Computed values

Within r2SCAN meta-GGA, Cd on the Al site in Cu₄Al (space group P2₁3) (1-in-8 replacement) is found to have an average DOS within approximately ±0.4 eV of the Fermi level of 0.294 states/eV per atom.
Sc substituting for La (next to 7 Ga) in La4RhGa3 (space group Pmm2) (1 in 16) was studied in HSE06 hybrid DFT, where its average DOS within approximately ±0.4 eV of the Fermi level equals 0.705 states/eV per atom.
A neutral Nb-site vacancy (5-fold site) in Hf₂Nb₂CN₂ (space group Imm2) (35-atom host supercell) was studied in BEEF-vdW, where its average DOS within approximately ±0.4 eV of the Fermi level equals 0.473 states/eV per atom.
ScZrRuGa (space group P4mm) was studied in BEEF-vdW, where its average DOS within approximately ±0.4 eV of the Fermi level equals 0.447 states/eV per atom.
Fe on the Co site (site 3 of 5) in Ir₂Rh₃Co₅ (space group P3m1) (20% Fe doping) was studied in LDA (VWN), where its average DOS within approximately ±0.4 eV of the Fermi level equals 1.376 states/eV per atom, its spin polarisation of the electronic states near the Fermi level equals -3.86 %, its total spin magnetic moment of the cell equals 8.68 μB and its largest on-site spin moment equals 2.341 μB.
Sr on the Ba site in Ba₂Au₄AlGe₃ (space group P4̄m2) (25% Sr doping) was studied in DFT (PBEsol), where its average DOS within approximately ±0.4 eV of the Fermi level equals 0.430 states/eV per atom.
Within HSE06 hybrid DFT, Sn substituting for Si in LaMn2BSi2 (space group P4/mmm) (1 in 8) is found to have an average DOS within approximately ±0.4 eV of the Fermi level of 0.239 states/eV per atom, a spin polarisation of the electronic states near the Fermi level of 45.71 %, a total spin magnetic moment of the cell of 8.966 μB and a largest on-site spin moment of 1.489 μB.
Sc₂NS (space group P6₃/mmc) was studied in r2SCAN meta-GGA, where its average DOS within approximately ±0.4 eV of the Fermi level equals 0.357 states/eV per atom.
Within r²SCAN+D3(BJ)+SOC, SrIrRh₂Ga₄ (space group R3̄m) is found to have an average DOS within approximately ±0.4 eV of the Fermi level of 0.377 states/eV per atom.
Within DFT-LDA, Pb on the Ti site in C15 TiCo₂ (space group Fd3̄m) (1-in-8 replacement) is found to have an average DOS within approximately ±0.4 eV of the Fermi level of 1.432 states/eV per atom.
MnFe₅PdNi₃ (space group P4mm) was studied in PBEsol+SOC, where its average DOS within approximately ±0.4 eV of the Fermi level equals 1.000 states/eV per atom, its largest on-site spin moment equals 2.973 μB and its maximum absolute m_orb over all atomic sites equals 0.061 μB.
Within GAM, 4H-Ag (space group P63/mmc) is found to have an average DOS within approximately ±0.4 eV of the Fermi level of 0.279 states/eV per atom.
A neutral Ta-site vacancy in TaNbC (space group P3m1) (27-atom host supercell) was studied in vdW-DF-C09, where its average DOS within approximately ±0.4 eV of the Fermi level equals 0.490 states/eV per atom.
PdAu₇Ag₄ (space group P1̄) was studied in r²SCAN+D3(BJ)-ATM, where its average DOS within approximately ±0.4 eV of the Fermi level equals 0.262 states/eV per atom.
Within DFT-LDA, a neutral Ni vacancy in NiIn5 (space group I4/mcm) (24-atom cell) is found to have an average DOS within approximately ±0.4 eV of the Fermi level of 0.394 states/eV per atom.
Within OFR2, a neutral Nb vacancy in Sr3Nb4O12 (space group Im-3) (38-atom cell) is found to have an average DOS within approximately ±0.4 eV of the Fermi level of 0.266 states/eV per atom.
A neutral Se-site vacancy (3-fold site) in Sn₂Se₃ (space group R3̄m) (35-atom host supercell) was studied in rVV10, where its average DOS within approximately ±0.4 eV of the Fermi level equals 0.458 states/eV per atom.
A substitutional Nb impurity in hcp Al (5.56% Nb doping) was studied in r2SCAN meta-GGA (remark: doubtful: the k-mesh, or the interpolation on it, may be too coarse), where its average DOS within approximately ±0.4 eV of the Fermi level equals 0.394 states/eV per atom.
A neutral Re-site vacancy (site 3 of 4) in Sc₃URe₈ (space group P3m1) (36-atom host supercell) was studied in DFT (PBEsol), where its average DOS within approximately ±0.4 eV of the Fermi level equals 1.150 states/eV per atom, its spin polarisation of the electronic states near the Fermi level equals 12.35 %, its total spin magnetic moment of the cell equals 3.591 μB and its largest on-site spin moment equals 0.941 μB.
hexagonal ZrO was studied in r²SCAN+SOC, where its average DOS within approximately ±0.4 eV of the Fermi level equals 0.053 states/eV per atom.
Within HSEsol, a neutral Sc-site vacancy in Ca₂Sc₂Sb₂P (space group I4/mmm) (35-atom host supercell) is found to have an average DOS within approximately ±0.4 eV of the Fermi level of 0.314 states/eV per atom.
Ge on the Si site in MgNiSi (space group I4/mmm) (1-in-10 replacement) was studied in DFT-LDA, where its average DOS within approximately ±0.4 eV of the Fermi level equals 0.508 states/eV per atom.
Within BEEF-vdW, Ta12Ag2Ir13 (space group C2) (far pair) is found to have an average DOS within approximately ±0.4 eV of the Fermi level of 0.624 states/eV per atom.
Within WC, Sb on the Sn site in BaPtGaSn₂ (space group I4mm) (25% Sb doping) is found to have an average DOS within approximately ±0.4 eV of the Fermi level of 0.355 states/eV per atom.
Within DFT (PBEsol), neutral antisite Co on the Mn sublattice in MnCo₂Ga₃ (space group P4/mmm) (24-atom host supercell) is found to have an average DOS within approximately ±0.4 eV of the Fermi level of 0.608 states/eV per atom, a spin polarisation of the electronic states near the Fermi level of -13.50 %, a total spin magnetic moment of the cell of 6.332 μB and a largest on-site spin moment of 2.316 μB.
Ta₁₇VN₉ (space group Cm) was studied in DFT (PBEsol), where its average DOS within approximately ±0.4 eV of the Fermi level equals 0.393 states/eV per atom.
Neutral antisite Ti on the Ni sublattice (site 4 of 4) in TiNi₉Sb₂ (space group P4/mmm) (48-atom host supercell) was studied in DFT-LDA, where its average DOS within approximately ±0.4 eV of the Fermi level equals 0.715 states/eV per atom.
A neutral Sb-site vacancy (4-fold site) in Ca₂Pd₄ZnSb₃ (space group P4̄m2) (30-atom host supercell) was studied in DFT (PBEsol), where its average DOS within approximately ±0.4 eV of the Fermi level equals 0.511 states/eV per atom.
Sn on the vanadium site in rutile VO₂ (1-in-8 replacement) was studied in r²SCAN+rVV10, where its average DOS within approximately ±0.4 eV of the Fermi level equals 0.374 states/eV per atom, its spin polarisation of the electronic states near the Fermi level equals 99.75 %, its total spin magnetic moment of the cell equals 7 μB and its largest on-site spin moment equals 1.178 μB.
Mg on the Mn site in MnPdTe (space group R3m) (1-in-8 replacement) was studied in r2SCAN meta-GGA, where its average DOS within approximately ±0.4 eV of the Fermi level equals 0.078 states/eV per atom, its spin polarisation of the electronic states near the Fermi level equals -1.62 %, its total spin magnetic moment of the cell equals 4.988 μB and its largest on-site spin moment equals 4.300 μB.
Mg₃Pd₄Sb (space group R3̄m) was studied in rVV10, where its average DOS within approximately ±0.4 eV of the Fermi level equals 0.320 states/eV per atom.
C substituting for O (site 3 of 3) in KBa3Nb4O12 (space group P4/mmm) (1 in 24) was studied in HSE03, where its average DOS within approximately ±0.4 eV of the Fermi level equals 0.168 states/eV per atom.